First-principles data

Q: What does r2SCAN give for Vac_Mo^{0} in Chevrel-phase lanthanum molybdenum sulfide (30-atom cell) (remark: doubtful: the average over energy may be far from the value at the Fermi level itself, and can even change the other way)?
A: The density of states N(E) averaged over approximately E_F ± 0.4 eV is 0.271 states/eV per atom.